{"formula": "pre-reaction complex of the gas-phase protolysis SiF(OH)₃ + H₂O → Si(OH)₄ + HF", "case": "calculated as a singlet", "xc": "ωB97X-D3(BJ)", "entropy relative to the separated reactants at 298 K and 1 bar [J/(mol K)]": -133.5, "Hirshfeld partial charge summed over the first reactant's atoms [e]": -0.05}